Computed values

We ran optB88-vdW on cesium potassium selenide (CsKSe) (P4/nmm, No. 129) (using the CsTlSe cell parameters) and found that its calculated smallest direct gap is 2.013 eV.
When α-carbon monoxide (P = 1 GPa) is calculated with rev-vdW-DF2, the volume is 17.9 Å³ per atom.
We ran HSE06 on zirconium chromium phosphide (ZrCrP) (Pnma, No. 62) and found that its calculated band gap is 0.00 eV.
We ran EV93 on Pb2GeF8 (C2/m) and found that its calculated smallest direct gap is 5.044 eV.
We ran PBEsol on calcium cobalt oxide (Ca3CoO) (Pm-3m, No. 221) and found that its formation energy is -0.89 eV per atom.
We ran PBEsol on Ru4IrNiAl6 intermetallic (P4mm, No. 99) and found that its density of states within about 0.4 eV of the Fermi level is 0.546 states/eV per atom.
We ran SOGGA on Ag5SbS4 (C2/m, No. 12) and found that its formation energy is -0.04 eV per atom.
We ran PBEsol on Sr5S4Se (C2/m, No. 12) and found that its hole mass (harmonic mean over directions) is 0.482 m_e.
When Ta7Co intermetallic (I4/mmm, No. 139) is calculated with PET-OMat-S (machine-learned potential), the bulk modulus is 189 GPa.
When GaInAg2SeTe3 (Cm, No. 8) (Cm chemical order, 50% hetero-pairs) is calculated with r²SCAN-L (remark: doubtful: it includes the strain energy of another functional's geometry), the energy relative to the P1 order with 67% unlike pairs is 28.09 meV/atom.
When NbOF2 (P4/mmm, No. 123) is calculated with LDA, the density of states within about 0.2 eV of the Fermi level is 0.409 states/eV per atom, the mean Fermi velocity is 4.959 10⁵ m/s, the shear modulus (Hill average) is 57.17 GPa, the Young's modulus (Hill average) is 152.8 GPa, the elastic constant C11 is 349.4 GPa and the elastic constant C12 is 22.28 GPa.
We ran WC on lanthanum zirconium nitride (LaZrN2) (R-3m, No. 166) (+2.25% biaxial strain parallel to (0001), zero out-of-plane strain) and found that its density of states within about 0.2 eV of the Fermi level is 0.282 states/eV per atom and its mean Fermi velocity is 7.121 10⁵ m/s.
We ran HSE06 on InZnAsSe (R3m, No. 160) (under biaxial strain of +3% in the (0001) plane) and found that its strain normal to the (0001) plane is -1.742 %.
We ran SevenNet-l3i5 (machine-learned potential) on Mg2Cu2Ga3 intermetallic (C2/m, No. 12) and found that its bulk modulus is 67 GPa.
When sodium aluminum hydride (Na2AlH5) (P4/mmm, No. 123) (under biaxial strain of +2.4% in the (110) plane) is calculated with DD-PBE0, the calculated smallest direct gap is 4.596 eV and the median energy of the optical transitions is 9.543 eV.
We ran PBEsol on cobalt nickel indium antimonide (CoNi2InSb) (P3m1, No. 156) (using the PdNi2InSb cell parameters) and found that its bulk modulus is 103 GPa.
We ran PBEsol on palladium indium antimonide (Pd5InSb) (P4/mmm, No. 123) and found that its volume is 16.9 Å³ per atom.
We ran PET-OMat-S (machine-learned potential) on Pt3Ni5 intermetallic (P4/mmm, No. 123) and found that its lowest optical phonon at the zone centre (negative if imaginary) is 59.66 cm⁻¹.
We ran PBEsol+DMFT on titanium nickel antimonide (TiNi6Sb) (P4/mmm, No. 123) and found that its calculated band gap is 0.00 eV.
We ran LDA on CaFe2C2 (I4/mmm) (at 2 GPa) and found that its density of states within about 0.2 eV of the Fermi level is 0.514 states/eV per atom.
We ran SevenNet-0 (machine-learned potential) on Sc5CoGa4 intermetallic (P4/mmm, No. 123) and found that its formation energy is -0.59 eV per atom.
When PdNiPtSi2 (Pmc21) (+1.2% biaxial strain in the (100) plane) is calculated with HSE12s+SOC, the calculated band gap is 0.00 eV.
We ran r²SCAN+D4 on C5H3I2N (Fmm2) (at 2 GPa) and found that its hole mass (harmonic mean over directions) is 0.835 m_e.
When Pt5ZnAl2 intermetallic (Cmmm, No. 65) (using the Ni5ZnAl2 cell parameters) is calculated with r2SCAN, the mean distance to the nearest neighbour is 2.434 Å and the mean distance from the Pt site to its 12 nearest neighbours is 2.528 Å.